sillenite Bi₁₂ZnO₂₀ by r²SCAN+rVV10 -> ΔEf -1.29 eV atom⁻¹
Cu3AsTe4 (space group I-42m) by r2SCAN -> ΔEf -0.07 eV atom⁻¹
RhPd2Al2Bi (space group P4/nmm) by PBEsol -> ΔEf -0.74 eV atom⁻¹
thorium digermanide (space group Cmcm) by r2SCAN -> ΔEf -0.65 eV atom⁻¹
KTi₄GeO₂Te₂ (space group P4/mmm) by r2SCAN -> ΔEf -1.67 eV atom⁻¹
H₃P₇O₉ (space group P1) by r2SCAN -> ΔEf -1.44 eV atom⁻¹
Na₂DyReO₆ (space group P2₁/c) by PBE0 -> ΔEf -2.22 eV atom⁻¹
Ni5V2O8 (space group Immm) by r²SCAN+U -> ΔEf -1.59 eV atom⁻¹